Calculated properties

| Compound | Space group | Case | Functional | Lattice thermal conductivity at 300 K, averaged over x, y and z [W/mK] | κ_L (⊥ c, 300 K) [W/mK] | Lattice thermal conductivity in the c direction at 300 K [W/mK] | Average lattice thermal conductivity of the isotopically pure crystal at 300 K [W/mK] | expt. |
|---|---|---|---|---|---|---|---|---|
| wurtzite BeO | P63mc | - | DFT-PBEsol | 366.0 | 366.8 | 364.4 | 373.8 | thermal conductivity 210 W/(m K) (300 K), thermal conductivity 370 W/(m K) (bromellite, in the basal plane), thermal conductivity 2.1 W/(cm K), or 210 W/(m K) (density 2.8 g/cm3) |
| B2NP | I-42d | at 1.5 GPa | PET-MAD-S 1.6 (machine-learned potential) | 182.7 | 191.0 | 166.2 | 195.3 | - |